Simulation summary

Compound, Space group, Functional, Remark, Calculated band gap [eV], experimental value
K2AgInF6, Fm-3m, GGA-PBEsol, -, 1.36, -
layered LiCoO2, R-3m, TASK, -, 1.82, -
InFe₃O₆, R3, GGA-PBEsol, doubtful, 0.52, -
anatase HfO2, I41/amd, WC, -, 4.34, HfO2 (phase not stated): band gap 5.68 eV